Computed values

* InKS2 (R-3m, #166): r2SCAN+rVV10 calculated density 3.83 g/cc, energy relative to competing phases 10 meV atom⁻¹, cohesive energy per atom 3.58 eV atom⁻¹